First-principles data

With RPBE on r2SCAN geometries, we obtain for niobium diffusion by exchange with a vacancy in W in Pm3̄n, #223 (substitutional on the W site, paired with V_W) (remark: the same calculation in r2SCAN missed its lab check on differences between solutes) an activation energy of diffusion with equilibrium vacancies of 6.37 eV and an Ea for diffusion at constant cv of 2.90 eV.

With PBEsol on r2SCAN geometries, we obtain for sodium diffusion by exchange with a vacancy in Ni₂Al₃ in P3̄m1, #164 (Al-substitutional, in a pair with V_Al, rich limits at Δμi = 0 or zero vacancy formation energy, whichever is reached first, without other compounds) (remark: the same calculation in r2SCAN missed its lab check; an upper bound; diffusion in real samples may be far faster) an activation energy for diffusion including vacancy formation in the nickel-rich limit of 2.69 eV and an activation energy for diffusion including vacancy formation in the aluminum-rich limit of 3.73 eV.

With optB86b-vdW on r2SCAN geometries, we obtain for chromium diffusion by exchange with a vacancy in HfB₂ in P6/mmm, #191 (Hf-substitutional, in a pair with V_Hf, rich limits at Δμi = 0 or zero vacancy formation energy, whichever is reached first, without other compounds) (remark: the same calculation in r2SCAN missed its lab check; may not be converged with the cell's size; diffusion in real samples may be far faster) an activation energy for diffusion including vacancy formation in the hafnium-rich limit of 10.00 eV and an activation energy for diffusion including vacancy formation in the boron-rich limit of 6.87 eV.

With DFT (r2SCAN), we obtain for yttrium diffusion by exchange with a vacancy in ZrB₂ in P6/mmm, #191 (Zr-substitutional, in a pair with V_Zr, rich limits at Δμi = 0 or zero vacancy formation energy, whichever is reached first, without other compounds) (remark: this method missed its lab check; may not be converged with the cell's size; diffusion in real samples may be far faster) an activation energy for diffusion including vacancy formation in the zirconium-rich limit of 11.35 eV and an activation energy for diffusion including vacancy formation in the boron-rich limit of 8.15 eV.

Calculations on Y migration by the vacancy mechanism in Zr in P63/mmc (on Zr's site, paired with a vacancy of Zr) with DFT (r2SCAN) (remark: this method missed its lab check on differences between solutes) yield an activation energy of diffusion with equilibrium vacancies of 2.89 eV and an Ea for diffusion at constant cv of 0.60 eV.

With optB86b-vdW on r2SCAN geometries, we obtain for lithium diffusion by exchange with a vacancy in NbSi₂ in P6₂22, #180 (Si-substitutional, in a pair with V_Si, rich limits at Δμi = 0 or zero vacancy formation energy, whichever is reached first, without other compounds) (remark: the same calculation in r2SCAN missed its lab check; diffusion in real samples may be far faster) an activation energy for diffusion including vacancy formation in the niobium-rich limit of 2.29 eV and an activation energy for diffusion including vacancy formation in the silicon-rich limit of 3.09 eV.

With optB86b-vdW on r2SCAN geometries, we obtain for W migration by the vacancy mechanism in ZrC in Fm-3m (on Zr's site, paired with a vacancy of Zr, rich limits set by the pure elements or spontaneous vacancies, ignoring other compounds) (remark: the same calculation in r2SCAN missed its lab check; a lower path may be missing; diffusion in real samples may be far faster) an activation energy for diffusion including vacancy formation in the zirconium-rich limit of 12.93 eV and an activation energy for diffusion including vacancy formation in the carbon-rich limit of 11.74 eV.

With DFT (r2SCAN), we obtain for titanium diffusion by exchange with a vacancy in IrO₂ in P4₂/mnm, #136 (Ir-substitutional, in a pair with V_Ir, rich limits at Δμi = 0 or zero vacancy formation energy, whichever is reached first, without other compounds) (remark: this method missed its lab check; a lower path may be missing; diffusion in real samples may be far faster) an activation energy for diffusion including vacancy formation in the iridium-rich limit of 8.61 eV and an activation energy for diffusion including vacancy formation in the oxygen-rich limit of 5.75 eV.

With DFT (r2SCAN), we obtain for In migration by the vacancy mechanism in Ni3Si in Pm-3m (starting from In on Ni's site and a vacancy of Ni, whose lowest pair has In moved to Si's site, rich limits set by the pure elements or spontaneous vacancies, ignoring other compounds) (remark: this method missed its lab check; an upper bound; diffusion in real samples may be far faster) an activation energy for diffusion including vacancy formation in the nickel-rich limit of 2.33 eV and an activation energy for diffusion including vacancy formation in the silicon-rich limit of 1.75 eV.

Calculations on Ge migration by the vacancy mechanism in HfN in Fm-3m (on N's site, paired with a vacancy of N, rich limits set by the pure elements or spontaneous vacancies, ignoring other compounds) with optB86b-vdW on r2SCAN geometries (remark: the same calculation in r2SCAN missed its lab check; diffusion in real samples may be far faster) yield an activation energy for diffusion including vacancy formation in the hafnium-rich limit of 3.41 eV and an activation energy for diffusion including vacancy formation in the nitrogen-rich limit of 5.07 eV.

With optB86b-vdW on r2SCAN geometries, we obtain for lanthanum diffusion by exchange with a vacancy in Hf in P6₃/mmc, #194 (substitutional on the Hf site, paired with V_Hf) (remark: the same calculation in r2SCAN missed its lab check on differences between solutes) an activation energy of diffusion with equilibrium vacancies of 2.95 eV and an Ea for diffusion at constant cv of 0.63 eV.

Calculations on tantalum diffusion by exchange with a vacancy in RhAl in Pm3̄m, #221 (Rh-substitutional, in a pair with V_Rh, rich limits at Δμi = 0 or zero vacancy formation energy, whichever is reached first, without other compounds) with RPBE on r2SCAN geometries (remark: the same calculation in r2SCAN missed its lab check; an upper bound; diffusion in real samples may be far faster) yield an activation energy for diffusion including vacancy formation in the rhodium-rich limit of 4.70 eV and an activation energy for diffusion including vacancy formation in the aluminum-rich limit of 3.11 eV.

With PBEsol on r2SCAN geometries, we obtain for antimony diffusion by exchange with a vacancy in TaN in P6̄m2, #187 (N-substitutional, in a pair with V_N, rich limits at Δμi = 0 or zero vacancy formation energy, whichever is reached first, without other compounds) (remark: the same calculation in r2SCAN missed its lab check; a structure wasn't relaxed in its final electronic state; diffusion in real samples may be far faster) an activation energy for diffusion including vacancy formation in the tantalum-rich limit of 6.38 eV and an activation energy for diffusion including vacancy formation in the nitrogen-rich limit of 9.05 eV.

With DFT (r2SCAN), we obtain for cadmium diffusion by exchange with a vacancy in NbN in P6̄m2, #187 (N-substitutional, in a pair with V_N, rich limits at Δμi = 0 or zero vacancy formation energy, whichever is reached first, without other compounds) (remark: this method missed its lab check; an upper bound; a structure wasn't relaxed in its final electronic state; diffusion in real samples may be far faster) an activation energy for diffusion including vacancy formation in the niobium-rich limit of 4.29 eV and an activation energy for diffusion including vacancy formation in the nitrogen-rich limit of 6.94 eV.

With optB86b-vdW on r2SCAN geometries, we obtain for lanthanum diffusion by exchange with a vacancy in Ti₂N in P4₂/mnm, #136 (Ti-substitutional, in a pair with V_Ti, rich limits at Δμi = 0 or zero vacancy formation energy, whichever is reached first, without other compounds) (remark: the same calculation in r2SCAN missed its lab check; diffusion in real samples may be far faster) an activation energy for diffusion including vacancy formation in the titanium-rich limit of 5.49 eV and an activation energy for diffusion including vacancy formation in the nitrogen-rich limit of 3.31 eV.

With RPBE on r2SCAN geometries, we obtain for lithium diffusion by exchange with a vacancy in Nb₂N in P3̄1m, #162 (Nb-substitutional, in a pair with V_Nb, rich limits at Δμi = 0 or zero vacancy formation energy, whichever is reached first, without other compounds) (remark: the same calculation in r2SCAN missed its lab check; diffusion in real samples may be far faster) an activation energy for diffusion including vacancy formation in the niobium-rich limit of 5.37 eV and an activation energy for diffusion including vacancy formation in the nitrogen-rich limit of 4.15 eV.

With optB86b-vdW on r2SCAN geometries, we obtain for copper diffusion by exchange with a vacancy in ScAl in Pm3̄m, #221 (Al-substitutional, in a pair with V_Al, rich limits at Δμi = 0 or zero vacancy formation energy, whichever is reached first, without other compounds) (remark: the same calculation in r2SCAN missed its lab check; the whole cell distorts, so it may depend on the cell's size; diffusion in real samples may be far faster) an activation energy for diffusion including vacancy formation in the scandium-rich limit of 3.06 eV and an activation energy for diffusion including vacancy formation in the aluminum-rich limit of 4.01 eV.

With DFT (r2SCAN), we obtain for tin diffusion by exchange with a vacancy in Pd₂Si in P6̄2m, #189 (Pd-substitutional, in a pair with V_Pd, rich limits at Δμi = 0 or zero vacancy formation energy, whichever is reached first, without other compounds) (remark: this method missed its lab check; an upper bound; diffusion in real samples may be far faster) an activation energy for diffusion including vacancy formation in the palladium-rich limit of 2.56 eV and an activation energy for diffusion including vacancy formation in the silicon-rich limit of 1.53 eV.

Calculations on V migration by the vacancy mechanism in Ru2Al3 in I4/mmm (on Ru's site, paired with a vacancy of Ru, rich limits set by the pure elements or spontaneous vacancies, ignoring other compounds) with RPBE on r2SCAN geometries (remark: the same calculation in r2SCAN missed its lab check; an upper bound; diffusion in real samples may be far faster) yield an activation energy for diffusion including vacancy formation in the ruthenium-rich limit of 5.15 eV and an activation energy for diffusion including vacancy formation in the aluminum-rich limit of 3.47 eV.

With PBEsol on r2SCAN geometries, we obtain for palladium diffusion by exchange with a vacancy in Mo₃Si in Pm3̄n, #223 (Mo-substitutional, in a pair with V_Mo, rich limits at Δμi = 0 or zero vacancy formation energy, whichever is reached first, without other compounds) (remark: the same calculation in r2SCAN missed its lab check; an upper bound; diffusion in real samples may be far faster) an activation energy for diffusion including vacancy formation in the molybdenum-rich limit of 4.27 eV and an activation energy for diffusion including vacancy formation in the silicon-rich limit of 3.78 eV.

Calculations on aluminum diffusion by exchange with a vacancy in RuSi in Pm3̄m, #221 (Ru-substitutional, in a pair with V_Ru, rich limits at Δμi = 0 or zero vacancy formation energy, whichever is reached first, without other compounds) with RPBE on r2SCAN geometries (remark: the same calculation in r2SCAN missed its lab check; may not be converged with the cell's size; an upper bound; diffusion in real samples may be far faster) yield an activation energy for diffusion including vacancy formation in the ruthenium-rich limit of 4.38 eV and an activation energy for diffusion including vacancy formation in the silicon-rich limit of 3.91 eV.

With RPBE on r2SCAN geometries, we obtain for Na migration by the vacancy mechanism in HfC in Fm-3m (on Hf's site, paired with a vacancy of Hf, rich limits set by the pure elements or spontaneous vacancies, ignoring other compounds) (remark: the same calculation in r2SCAN missed its lab check; a lower path may be missing; diffusion in real samples may be far faster) an activation energy for diffusion including vacancy formation in the hafnium-rich limit of 9.97 eV and an activation energy for diffusion including vacancy formation in the carbon-rich limit of 8.85 eV.

With RPBE on r2SCAN geometries, we obtain for Li migration by the vacancy mechanism in MoP in P-6m2 (on Mo's site, paired with a vacancy of Mo, rich limits set by the pure elements or spontaneous vacancies, ignoring other compounds) (remark: the same calculation in r2SCAN missed its lab check; a structure wasn't relaxed in its final electronic state; a saddle isn't fully relaxed; diffusion in real samples may be far faster) an activation energy for diffusion including vacancy formation in the molybdenum-rich limit of 5.68 eV and an activation energy for diffusion including vacancy formation in the phosphorus-rich limit of 4.42 eV.

Calculations on vanadium diffusion by exchange with a vacancy in PtAl₂ in Fm3̄m, #225 (Al-substitutional, in a pair with V_Al, rich limits at Δμi = 0 or zero vacancy formation energy, whichever is reached first, without other compounds) with RPBE on r2SCAN geometries (remark: the same calculation in r2SCAN missed its lab check; diffusion in real samples may be far faster) yield an activation energy for diffusion including vacancy formation in the platinum-rich limit of 1.73 eV and an activation energy for diffusion including vacancy formation in the aluminum-rich limit of 3.05 eV.

With optB86b-vdW on r2SCAN geometries, we obtain for aluminum diffusion by exchange with a vacancy in IrSi in Pnma, #62 (Si-substitutional, in a pair with V_Si, axes chosen so that c > a > b, rich limits at Δμi = 0 or zero vacancy formation energy, whichever is reached first, without other compounds) (remark: the same calculation in r2SCAN missed its lab check; diffusion in real samples may be far faster) an activation energy for diffusion including vacancy formation in the iridium-rich limit of 3.19 eV and an activation energy for diffusion including vacancy formation in the silicon-rich limit of 4.48 eV.

Calculations on hafnium diffusion by exchange with a vacancy in Ti₂CN in I4₁/amd, #141 (ordered compound, not a random alloy, X_Ti–V_Ti pair (X = migrating atom)) with RPBE on r2SCAN geometries (remark: the same calculation in r2SCAN missed its lab check; diffusion in real samples may be far faster) yield an activation energy of diffusion with equilibrium vacancies, referenced to bulk Ti of 9.42 eV.

Calculations on lithium diffusion by exchange with a vacancy in Mo₂C in Pbcn, #60 (substituting for Mo, with an Mo vacancy partner, cell setting a < c < b, rich conditions bounded by the elemental phases or by spontaneous vacancy formation, other compounds neglected) with DFT (r2SCAN) (remark: this method missed its lab check; diffusion in real samples may be far faster) yield an activation energy for diffusion including vacancy formation in the molybdenum-rich limit of 5.13 eV and an activation energy for diffusion including vacancy formation in the carbon-rich limit of 4.88 eV.

With PBEsol on r2SCAN geometries, we obtain for hafnium diffusion by exchange with a vacancy in Ti₂AlN in P6₃/mmc, #194 (substitutional on the Al site, paired with V_Al) (remark: the same calculation in r2SCAN missed its lab check; an upper bound; diffusion in real samples may be far faster) an activation energy of diffusion with equilibrium vacancies, referenced to bulk Al of 3.95 eV.

Calculations on Si migration by the vacancy mechanism in RuTi in Pm-3m (on Ti's site, paired with a vacancy of Ti, rich limits set by the pure elements or spontaneous vacancies, ignoring other compounds) with RPBE on r2SCAN geometries (remark: the same calculation in r2SCAN missed its lab check; an upper bound; diffusion in real samples may be far faster) yield an activation energy for diffusion including vacancy formation in the ruthenium-rich limit of 4.43 eV and an activation energy for diffusion including vacancy formation in the titanium-rich limit of 5.91 eV.

With DFT (r2SCAN), we obtain for Ta migration by the vacancy mechanism in MoC in P-6m2 (on Mo's site, paired with a vacancy of Mo, rich limits set by the pure elements or spontaneous vacancies, ignoring other compounds) (remark: this method missed its lab check; diffusion in real samples may be far faster) an activation energy for diffusion including vacancy formation in the molybdenum-rich limit of 8.81 eV and an activation energy for diffusion including vacancy formation in the carbon-rich limit of 8.38 eV.

With optB86b-vdW on r2SCAN geometries, we obtain for calcium diffusion by exchange with a vacancy in Ta₂AlC in P6₃/mmc, #194 (starting from Ca_Al + V_Al, lowest-energy pair with Ca moved to the Ta site) (remark: the same calculation in r2SCAN missed its lab check; an upper bound; diffusion in real samples may be far faster) an activation energy of diffusion with equilibrium vacancies, referenced to bulk Al of 3.73 eV.

Calculations on Rh migration by the vacancy mechanism in TiC in Fm-3m (on Ti's site, paired with a vacancy of Ti, rich limits set by the pure elements or spontaneous vacancies, ignoring other compounds) with optB86b-vdW on r2SCAN geometries (remark: the same calculation in r2SCAN missed its lab check; an upper bound; a lower path may be missing; diffusion in real samples may be far faster) yield an activation energy for diffusion including vacancy formation in the titanium-rich limit of 9.50 eV and an activation energy for diffusion including vacancy formation in the carbon-rich limit of 8.64 eV.